Simulation summary

r2SCAN+rVV10 gives the band of the antisymmetric Si-H stretch of SiH2 bonded to Ge and Si (one mode per cell) at the reacting site before the step SiH2* → SiH* + H* (bridging neighbouring atoms of two dimers in one row (Si and Ge)) on otherwise pristine 2×1-reconstructed silicon (001) surface (supercell cross-section 2.4 nm²) a harmonic vibrational frequency of 2179 1/cm, a fundamental frequency in the Morse oscillator model of 2098 1/cm and a harmonic frequency with H replaced by D of 1575 1/cm.
r2SCAN+rVV10 gives the band of the O-H stretch of hydrogen-bonded OH bonded to two Hf (one mode per cell) at the reacting site after the step O-H* + SiMe2(NMe2)2 → O-SiMe2(NMe2)* + HNMe2 on hydroxylated (1̄11) surface of monoclinic HfO₂ with 2.3 terminal OH/nm² and 2.3 bridging OH/nm² (supercell cross-section 1.3 nm²) (remark: such values missed their lab check in r2SCAN+rVV10; the product may have lower forms) a harmonic vibrational frequency of 3552 1/cm and a harmonic frequency with H replaced by D of 2586 1/cm.
r2SCAN+rVV10 gives the band of the antisymmetric deformation of CH3 bonded to O (mixed with the antisymmetric deformation of CH3 bonded to C; 2 modes per cell) at the reacting site after the step O-H* + Hf(MeCp)2Me(OMe) → O-Hf(MeCp)2(OMe)* + CH4 on hydroxyl-covered (0001) face of alpha-Al₂O₃ with 15.3 bridged OH groups/nm² (supercell cross-section 1.4 nm²) (remark: such values missed their lab check in r2SCAN+rVV10; the product may have lower forms) an intensity-weighted average harmonic wavenumber of 1480 1/cm and a harmonic frequency with H replaced by D of 1064 1/cm.
PBEsol predicts that the band of the C-C stretch of CH bonded to two C (mixed with the bend of CH bonded to two C; skeletal bend at Si bonded to C and three O; the 3rd highest in wavenumber of 4 such; one mode per cell) at the reacting site after the step O-H* + SiPh(OMe)3 → O-SiPh(OMe)2* + MeOH on (101) surface of α-cristobalite SiO₂ with 4.9 Q³ silanols/nm² (supercell cross-section 1.6 nm²) (remark: such values missed their lab check in r2SCAN+rVV10; the product may have lower forms) has a harmonic vibrational frequency of 1283 1/cm.